Computed values

| crystal | symmetry | system | method | remark | result |
|---|---|---|---|---|---|
| OsThSi3(100) | I4mm | film thickness 10.5 Å | hybrid DFT (HSE06) | - | density of states within about 0.2 eV of the Fermi level 0.289 states/eV per atom |
| Al2GaP3 | P31m | - | TASK | - | computed widest gap near the Fermi level 2.521 eV; computed gap between filled and empty levels 2.521 eV |
| CoNb | P21/m | - | hybrid DFT (HSE06) | - | density of states within about 0.4 eV of the Fermi level 0.434 states/eV per atom |
| PbKF2Br | Cmcm | - | PET-MAD-S 1.6 (machine-learned potential) | - | volume 22.8 Å³/atom |
| Zr2HfO | C2/c | - | DFT (r2SCAN) | - | formation energy -1.54 eV/atom |
| Ga2SSe2 | Cm | neutral interstitial hydrogen, 30-atom cell, chemical potentials of the pure elements | MACE-MPA-0 (machine-learned potential) | - | formation energy -0.15 eV |
| WTa4C2N3 | Cm | neutral nitrogen-on-carbon antisite defect (site 2 of 2), 30-atom supercell | DFT (r2SCAN) | - | mean outward shift of the defect site's first shell of neighbours 0.007 Å; largest shift of a host atom 0.012 Å |
| SnGaRu2Sc4 | R-3m | neutral scandium-on-gallium antisite defect, 32-atom cell, chemical potentials of the pure elements | DFT (r2SCAN) | - | formation energy 1.94 eV |
| HfZrSe3Te | C2/m | neutral Se vacancy (next to 2 Hf and 1 Zr), 36-atom cell, from the pure elements | HSE06+D3(BJ) | doubtful: it includes the strain energy of another functional's geometry | formation energy 3.89 eV |
| IrO2 | P42/mnm | V substituting for Ir, 1 in 8 | DFT-LDA | doubtful | net spin moment of the cell 0.757 μB |
| Sb4S2SeTe3 | Cm | nanosheet, 2L | HSE06+D3(BJ) | doubtful | electron affinity 5.79 eV |
| BiSnAu(11-20) | P3m1 | film thickness 6.3 Å | DFT (PBEsol) | - | surface energy 0.63 J/m2 |